RuRh5Pd2 (No. 139), neutral Pd-site vacancy, 32-atom cell, chemical potentials of the pure elements | PET-MAD-S 1.6 (machine-learned potential) | formation energy: 1.9 eV
In2Al4N3P3 (P3m1), neutral Al vacancy (site 3 of 4), 48-atom cell, from the pure elements | r²SCAN+D3(BJ)-ATM | formation energy: 5.2 eV
BaMg2LaCo (No. 123), neutral Co-site vacancy, 30-atom cell, chemical potentials of the pure elements | PET-OMat-S (machine-learned potential) | formation energy: 0.2 eV
YSc3Al2N6 (No. 12), neutral antisite Y on the Sc sublattice (site 2 of 2), 36-atom cell, chemical potentials of the pure elements | HSE06 (remark: doubtful: it includes the strain energy of another functional's geometry) | formation energy: 0.9 eV
Ag6InSb (No. 25), neutral Ag-site vacancy (site 2 of 4), 32-atom cell, chemical potentials of the pure elements | r²SCAN | formation energy: 0.3 eV
Cu2ZrSTe2 (P-1), neutral Te vacancy (4-fold site), 24-atom cell, from the pure elements | r²SCAN+D3(BJ) (remark: doubtful: it includes the strain energy of another functional's geometry) | formation energy: 3.7 eV
In3Al2NP4 (No. 8), neutral native In interstitial, 30-atom cell, chemical potentials of the pure elements | PET-OMat-S (machine-learned potential) | formation energy: 3.2 eV
CaNbPd6 (No. 123), neutral Pd-site vacancy (next to 4 Nb and 8 Pd), 32-atom cell, chemical potentials of the pure elements | OFR2 (remark: doubtful: it includes the strain energy of another functional's geometry) | formation energy: 2.0 eV
HfAuAl (No. 157), neutral antisite Al on the Hf sublattice, 27-atom cell, chemical potentials of the pure elements | PET-MAD-S 1.6 (machine-learned potential) | formation energy: 0.9 eV
Rh7Al (Fm-3m), neutral Rh vacancy (next to 2 Al and 10 Rh), 32-atom cell, Al-rich | PET-MAD-S 1.6 (machine-learned potential) | formation energy: 1.8 eV
Hf3Ta2NbC6 (No. 2), neutral Ta-site vacancy, 24-atom cell, chemical potentials of the pure elements | r²SCAN+D3(BJ)-ATM (remark: doubtful: it includes the strain energy of another functional's geometry) | formation energy: 6.9 eV
La3PdIn11 (No. 123), neutral In-site vacancy (site 3 of 4), 30-atom cell, chemical potentials of the pure elements | r²SCAN | formation energy: 1.0 eV
La5As4Bi (No. 139), neutral native Bi interstitial, 30-atom cell, chemical potentials of the pure elements | PET-OMat-S (machine-learned potential) | formation energy: 2.8 eV
In7P4As2Sb (No. 8), neutral antisite In on the P sublattice (site 4 of 4), 42-atom cell, chemical potentials of the pure elements | PBEsol (remark: doubtful) | formation energy: 2.0 eV
Ca2Pt3Zn (No. 166), neutral N interstitial defect, 24-atom cell, chemical potentials of the pure elements | vdW-DF-cx (remark: doubtful: it includes the strain energy of another functional's geometry) | formation energy: 1.2 eV
TiAgAl2 (P4mm), neutral Al vacancy (next to 8 Al and 4 Ti), 32-atom cell, from the pure elements | HSE06 (remark: doubtful: it includes the strain energy of another functional's geometry) | formation energy: 1.8 eV